Compound; Space group; Case; Method; Result
Pt8Cu3Ag5; No. 166; -; r2SCAN+rVV10; energy of formation -0.12 eV/atom
Tl2TeO6(10-10) surface; No. 150; on: anion; r2SCAN; adsorption energy of H on an anion -1.96 eV
Ni6SnSb(100) surface; No. 123; treated as non-magnetic; r2SCAN; surface energy 1.45 J/m2
Cr8PaTiSn7As7O48; No. 5; -; r2SCAN+U; "shear modulus 114 GPa; Young's modulus 291 GPa"